DFT results

[PBEsol+SOC] Ir7Al (space group Fm-3m, No. 225), Zn_Al, 1 in every 4 substituted: substitution energy E_sub = 1.5 eV
[r2SCAN] MgRh2 (space group Fd-3m, No. 227), Ba_Mg, 1 in every 8 substituted (remark: doubtful): substitution energy E_sub = 1.2 eV